Calculated properties

r2SCAN+U run on SrPaMo2O8 (I-4, No. 82) finished: CBM effective mass = 7.40 mₑ
DFT (r2SCAN) run on Mg3Ag5 (Cmmm, No. 65) finished: reflectivity at 450 nm = 74 %, reflectivity at 550 nm = 66 %, reflectivity at 633 nm = 79 %, reflectivity at 650 nm = 83 %